First-principles data

Ca2Cu3, (10-10) film, about 11 Å thick by HISS → work function 3.1 eV
Ba2Cu3O5 (010) (space group No. 71), 7.9 Å thin film by r²SCAN+rVV10 → work function 3.9 eV
RuVW (100) (space group No. 129), 6.1 Å thin film by MGGAC → work function 4.2 eV
CuMgPdZr (110) (space group No. 216), 13.6 Å thin film by DFT (PBEsol) → work function 3.8 eV
NiAu3 (space group P4/mmm), (110) surface, 10.2 Å film by DFT (r2SCAN) → work function 5.1 eV
CoGe2Zr3 (001) (space group No. 62), 10.4 Å thin film by DFT (r2SCAN) → work function 4.1 eV
Ir2Rh (space group Immm), (001) surface, 12.1 Å film by r²SCAN+SOC → work function 4.8 eV
BaIr (11-20) (space group No. 194), 10.9 Å thin film by r²SCAN+SOC → work function 2.3 eV